First-principles data

compound  space group  case  method  remark  result  experimental value
Al3GaN4  P3m1  at 3 GPa  DFT-PBE  -  lattice constant a 3.135 Å; lattice constant c 20.21 Å; density 3.992 g/cm³; mean distance to the nearest neighbour 1.904 Å; shortest distance from Al to its first shell of neighbours 1.900 Å; longest distance from Al to its first shell of neighbours 1.903 Å  -
LaIrSi3  I4mm  -  DFT-PBEsol  -  lattice constant a 4.256 Å; lattice constant c 9.817 Å; density 7.757 g/cm³; mean distance to the nearest neighbour 2.526 Å  a = 4.278, c = 9.831 Å (BaNiSn3 type, powder x-ray diffraction)
ordered NaTa0.5Nb0.5O3  P4/mmm, No. 123  uniaxial [100] strain of -4.5%, laterally clamped  DFT-PBEsol  -  energy relative to the unstrained cell 42.50 meV/atom; uniaxial stress, positive in tension -26.24 GPa  -
AgNO3 (silver nitrate)  R3m, No. 160  -  SevenNet-l3i5 (machine-learned potential)  -  formation energy -0.25 eV per atom  AgNO3 (Pbca): formation enthalpy -124 kJ/mol (298 K)
Sr3VRuO7  I4mm, No. 107  -  DFT-r2SCAN  -  largest spin moment on one atom 0.820 μB  -
α-germanium telluride  R3m, No. 160  -  PET-OMat-S (machine-learned potential)  -  lowest optical phonon at the zone centre (negative if imaginary) 98.09 cm⁻¹  -
Cd2HgTe3  C2221  -  MACE-MPA-0 (machine-learned potential)  -  volume 36.9 Å³ per atom  -
HgClI  P-4m2, No. 115  +4.5% [100]/[001] shear strain  PBE+D3(BJ)  doubtful  hole mass (harmonic mean over directions) 0.574 m_e  -